ordered GeSe$_{0.5}$S$_{0.5}$ (Pmc2$_1$) by HSE06+D3 -> net moment 0.0 μB/atom
Cu$_2$ZnIn$_2$S$_5$ (C222$_1$), (011) face by r²SCAN -> surface energy 0.5 J/m2
2H-AuAlO$_2$, (20-21) face by r²SCAN+U+rVV10 (remark: may be polar) -> surface energy 1.5 J/m2
Zn$_8$Ga$_{15}$SbO$_{32}$ (R-3m) by r²SCAN, harmonic -> lowest optical phonon at Γ (negative if imaginary) by r2SCAN 47 cm⁻¹, highest phonon at Γ without the LO shift by r2SCAN 695 cm⁻¹, lowest phonon among the waves that double the cell (negative if imaginary) by r2SCAN -25 cm⁻¹, most imaginary phonon (negative, or 0 if there is none) by r2SCAN -25 cm⁻¹, top of the phonon spectrum by r2SCAN 695 cm⁻¹